{"compound": "Pb3Si3N8", "space_group": "P-6, #174", "system": "(0001) biaxial strain, ε = -0.8%", "method": "GW (G0W0@r2SCAN)", "calculated band gap [eV]": 1.21}